rev-vdW-DF2 predicts that the reaction NH3* → NH2* + H* on Mo(110) precovered with 10.7 O per nm² (1.12 nm² cell) (remark: this method missed its lab check on clean surfaces' barriers; the layer has a lower arrangement that the search missed; the barrier may be too high, as the path starts above the reactants' lowest state; any barrier to entering the layer is left out) has an energy of the transition state relative to the gas-phase reactant of -0.18 eV.